Computed values

Formula & System & Theory & Remark & Result \\
\hline
(101) surface of α-cristobalite SiO2 with 4.9 Si–H bonds per nm² & reaction Si-H* + BuSH → Si-SBu* + H2 (BuSH = butanethiol), in-plane cell area 1.63 nm² & r2SCAN+rVV10 & this method missed its lab check on barriers & activation barrier relative to the adsorbed state 1.95 eV; transition-state energy relative to the separated reactants 1.53 eV \\
Cl-terminated Si(100)-(2×1), one Cl per dimer atom & etch step (*Ge)2SiCl2 + Cl2(g) → (*Ge)SiCl3 + *GeCl (Cl2 breaking the Si-Ge back bond; once the site has reacted with 1 Cl2; Ge in place of three of the site's Si neighbours), 1.18 nm² slab cell & ωB97M-V//r2SCAN+rVV10 & r2SCAN+rVV10 missed its lab check on barriers; a lower path may exist; includes the strain of a crowded layer & Ea from the adsorbed state 0.71 eV; transition-state energy relative to the separated reactants 0.49 eV; Ea,rev 3.09 eV; overall barrier (largest rise from any state to a later one) 0.71 eV \\